Computed values

Formula, Symmetry, Case, Method, Calculated band gap [eV]
triclinic HgMgGeSiAsP3, "P1, no. 1", -, r2SCAN, 1.39
Ca3Pb4Se7, R-3m, -, HSE06, 1.62
tetragonal CuLi3Rb4Se2S2, "P-4m2, no. 115", -, HSE06, 2.82
tetragonal ordered HfGa0.5Al0.5, "P4/mmm, no. 123", -, r2SCAN, 0.00
monoclinic K3VO5, "Cm, no. 8", -, HSE06, 4.77
trigonal Ta2In2Ba2O9, "P-3m1, no. 164", -, G0W0 with spin-orbit coupling, 3.39
orthorhombic In4MgON4, "Pmn2_1, no. 31", start: HSE06, GW (G0W0 from HSE06), 1.11
CsNaF2, Pnma, -, DD-RSH-CAM with spin-orbit coupling, 11.61
tetragonal Ga4Na3KTe8, "P422, no. 89", -, HSE06, 0.97
monoclinic Ga3SiCN3, "Pm, no. 6", -, HSE06, 3.85
trigonal ZrSr3Si2O9, "P-3m1, no. 164", -, HSE06, 5.47
monoclinic dipotassium heptafluoroniobate (K2NbF7), "P2_1/c, no. 14", -, HSE06, 6.96
orthorhombic ZnCd2Mg2Li5Te5Br5, "Pmm2, no. 25", -, evGW0, 3.20
monoclinic Ti3Cu2La2SrBa2O15, "Pc, no. 7", -, r²SCAN+U, 0.00
trigonal WMgSiO6, "P312, no. 149", -, DD-r²SCANH with spin-orbit coupling, 4.30
orthorhombic Zr3Ba8Sb4O24, "Cmmm, no. 65", -, r2SCAN, 3.77